compound	symmetry	system	theory	lowest optical phonon at the zone centre (negative if imaginary) [cm⁻¹]
trigonal Hg1 S1 Se1 Zn1	P3m1	-	PET-OMat-S (machine-learned potential)	36.97
trigonal Cu1 Hg1 S1 Te1	P3m1	-	GGA-PBEsol	35.19
orthorhombic Ge7 Si1	Pmm2	[100], [010] shear strain component = +1.5%	Tersoff (force field)	109.5
TaS2	-	sheet, +4% biaxial strain in its plane	CHGNet 0.3.0 (machine-learned potential)	144.5